rev-vdW-DF2 gives NH₂(a) → NH(a) + H(a) on the Si-terminated (110) face of Mo₃Si a N-H separation at the saddle point for the dissociating bond of 1.42 Å, a ν‡ (magnitude of the imaginary frequency, fixed slab) of 1172 cm⁻¹, a net Bader charge on the adsorbate in the activated complex of -1.03 e and a ZPE(TS) − ZPE(reactant state) of -0.18 eV. RPBE//rev-vdW-DF2 predicts that the elementary step Pt(CH₃)₂* → Pt(CH₃)* + CH₃* on Si-terminated PtSi(011) (b < a < c setting) (remark: this method puts whole depositions too far uphill; a pose with a barely broken bond is lower) has an energy change of the surface reaction, each species adsorbed on its own of -0.94 eV. scalar-relativistic r²SCAN predicts that a single gas-phase pair of neutral Co and Pb atoms (lowest electronic state found, positive if the Pb end is positive) has a μ at 1.4 Å separation of 0.91 D, a μ at 1.5 Å separation of 0.62 D, a μ at 1.6 Å separation of 0.13 D, a μ at 1.8 Å separation of -0.20 D, a μ at 2 Å separation of -0.27 D and a μ at 2.2 Å separation of -0.29 D. r²SCAN with semicore states gives an In atom (bonded to 6 O at 2.07 to 2.40 Å) in In-Ga-Zn oxide (amorphous, 3:1:2 metal atomic ratio) (defect-free, quenched sample 6) (remark: such values missed their lab check, which had only other elements; a learned potential made the glass) a quadrupole coupling constant C_Q of ¹¹⁵In of 316 MHz.